Simulation summary

Q: What does r2SCAN+rVV10 give for CaMgCu (Pnma)?
A: The net magnetic moment is 0.00 μB per atom.

Q: What does r2SCAN give for CaYN3 (Cm)?
A: The density is 4.16 g/cm³, the energy above competing phases is 99 meV/atom and the cohesive energy is 5.19 eV/atom.

Q: What does r2SCAN+rVV10 give for KVOBr2 (P4/mmm) (remark: the magnetic order is undecided)?
A: The lead of parallel spins over the best other order is 0.3 meV per magnetic atom.

Task: estimate the r2SCAN result for LiY2Ga3 (P3m1).
Answer: density 5.31 g/cm³, energy above competing phases 52 meV/atom, cohesive energy 3.66 eV/atom and states at Fermi level 0.20 per eV per atom

Task: estimate the HSE06 result for elpasolite K2LiScF6.
Answer: theoretical least direct gap 9.48 eV

Q: What does r2SCAN give for LiPtH2 (Pmmm)?
A: The net magnetic moment is 0.00 μB per atom.

Task: estimate the an optimally tuned hybrid (PBE-based) result for K4S3Cl2 (Cmc21).
Answer: theoretical excess of the least direct gap over the band gap, by the optimally tuned hybrid 0.05 eV, tuned share of exact exchange at short range 44.4 % and spread of the Wannier function that it's tuned on 4.89 Å²

Task: estimate the HSE06 result for RhTeI (C2/m).
Answer: theoretical band gap 1.02 eV

Q: What does r2SCAN give for Sc3CdC (Pm-3m)?
A: The net magnetic moment is 0.16 μB per atom.

Task: estimate the PBEsol, Reuss's bound at 300 K result for YCuAl (P-62m).
Answer: Reuss bulk modulus at 300 K by PBEsol 86.3 GPa

Task: estimate the HSE06 result for zircon-type calcium chromate.
Answer: theoretical least direct gap 3.68 eV

Task: estimate the r2SCAN result for SrCd2In (I4/mcm).
Answer: density 6.30 g/cm³, energy above competing phases 172 meV/atom, cohesive energy 1.83 eV/atom and states at Fermi level 0.61 per eV per atom

Q: What does r2SCAN+rVV10 give for Ba2CaI3Br3 (P-62m)?
A: The theoretical band gap is 3.47 eV.

Q: What does AMSET (r2SCAN's bands fitted to HSE06's, with spin-orbit coupling) give for olivine magnesium orthogermanate (temperature: 300, bands: hse06, carriers: electrons, doping: 19)?
A: The Seebeck coefficient with 10¹⁹ electrons per cm³ at 300 K by AMSET is -157 μV/K.

Q: What does r2SCAN give for BaCrSe2 (Pmmn) (remark: the magnetic order is undecided)?
A: The net magnetic moment is 1.00 μB per atom.

Task: estimate the PBEsol result for Hg6(B3O6)(AsO4) (R3).
Answer: volume 17.1 Å³ per atom